First-principles data

PBE predicts that monoclinic HgGaSeTe (space group C2, No. 5) has a calculated band gap E_g of 0.95 eV.
mBJ gives monoclinic NaLiAs2Se4 (space group Cm, No. 8) (under uniaxial strain of +2% in the [010] direction) a calculated band gap E_g of 0.64 eV.